1. Pt2SnSr2 (C2/c): r²SCAN mean Bader basin volume (Sr) 19.2 Å³, mean Bader basin volume (Pt) 29.2 Å³, mean Bader basin volume (Sn) 28.5 Å³
2. F9O3V4 (P1): r2SCAN+U mean Bader basin volume (V) 7.1 Å³, mean Bader basin volume (O) 14.9 Å³, mean Bader basin volume (F) 13.9 Å³
3. BaScF5 (C2/c): r²SCAN mean Bader basin volume (Ba) 22.2 Å³, mean Bader basin volume (Sc) 8.1 Å³, mean Bader basin volume (F) 13.0 Å³
4. K2CuPu3O12 (P-1): r2SCAN+U mean Bader basin volume (K) 21.0 Å³, mean Bader basin volume (Cu) 10.1 Å³, mean Bader basin volume (Pu) 13.6 Å³, mean Bader basin volume (O) 14.9 Å³
5. Nb8C3N2 (C2/m): r²SCAN mean Bader basin volume (Nb) 14.4 Å³, mean Bader basin volume (C) 11.1 Å³, mean Bader basin volume (N) 10.2 Å³
6. Mn4P4V5 (I4/m): r²SCAN mean Bader basin volume (V) 10.3 Å³, mean Bader basin volume (Mn) 10.4 Å³, mean Bader basin volume (P) 16.2 Å³
7. C2H2K2N8O5 (Pnna): r2SCAN+rVV10 mean Bader basin volume (K) 19.8 Å³, mean Bader basin volume (C) 5.1 Å³, mean Bader basin volume (O) 15.9 Å³, mean Bader basin volume (N) 11.4 Å³, mean Bader basin volume (H) 2.0 Å³
8. RbSe3SnSr (Cmcm): r2SCAN+rVV10 mean Bader basin volume (Rb) 30.1 Å³, mean Bader basin volume (Sr) 20.2 Å³, mean Bader basin volume (Sn) 24.0 Å³, mean Bader basin volume (Se) 43.4 Å³
9. N2PtZr4 (Cmcm): r²SCAN mean Bader basin volume (Zr) 14.0 Å³, mean Bader basin volume (Pt) 27.9 Å³, mean Bader basin volume (N) 13.2 Å³
10. Ca3Co2O6 (C2/c): r2SCAN+U mean Bader basin volume (Ca) 11.1 Å³, mean Bader basin volume (Co) 7.9 Å³, mean Bader basin volume (O) 12.3 Å³
11. Mo14NbW (P4/mmm): r²SCAN mean Bader basin volume (Nb) 14.1 Å³, mean Bader basin volume (W) 17.1 Å³, mean Bader basin volume (Mo) 15.8 Å³
12. Cr3Mg2S8Ti (R-3m): r²SCAN mean Bader basin volume (Mg) 6.4 Å³, mean Bader basin volume (Cr) 9.9 Å³, mean Bader basin volume (Ti) 9.6 Å³, mean Bader basin volume (S) 27.0 Å³
13. O5SZr (C2/c): r²SCAN mean Bader basin volume (Zr) 10.5 Å³, mean Bader basin volume (S) 3.4 Å³, mean Bader basin volume (O) 16.6 Å³
14. SrCu3Rh4O12 (Im-3): r2SCAN+U mean Bader basin volume (Sr) 14.0 Å³, mean Bader basin volume (Cu) 9.5 Å³, mean Bader basin volume (Rh) 10.7 Å³, mean Bader basin volume (O) 10.2 Å³
15. Ba2Ga2O6Sr (I4/mmm): r²SCAN mean Bader basin volume (Ba) 22.5 Å³, mean Bader basin volume (Sr) 15.7 Å³, mean Bader basin volume (Ga) 8.7 Å³, mean Bader basin volume (O) 13.9 Å³
16. AcO6Sr2Ta (P2_1/c): r²SCAN mean Bader basin volume (Sr) 17.0 Å³, mean Bader basin volume (Ac) 21.3 Å³, mean Bader basin volume (Ta) 9.1 Å³, mean Bader basin volume (O) 15.2 Å³